Simulation summary

Crystal & System & Functional & Remark & Force on chlorine directed back towards the surface at 68.68 fs [eV/Å] & Force on chlorine directed back towards the surface at 82.18 fs [eV/Å] & Force on chlorine directed back towards the surface at 95.68 fs [eV/Å] \\
\hline
reconstructed amorphous Al$_{2}$O$_{3}$ with OH, plus 3.6 HCl per nm² & recoil ejection of Cl from the surface, kick along the outward normal to the Cl atom, which has no covalent bonds to the surface and is outermost, 1.11 nm² cell at 0 K, one trajectory after a recoil of 6.957 eV & r2SCAN molecular dynamics & a learned potential made the glass & 0.82 & 0.62 & 0.45 \\